Task: estimate the DFT-PBEsol result for BaSr5ZrO8 (Immm).
Answer: shear modulus (Hill average) 54.78 GPa, Young's modulus (Hill average) 136.8 GPa, energy of mixing from Sr6ZrO8 and Ba6ZrO8 in the Fm-3m structure 11.78 meV/atom, Poisson's ratio (Hill average) 0.248, longitudinal speed of sound in a polycrystal 5.734 km/s and transverse speed of sound in a polycrystal 3.317 km/s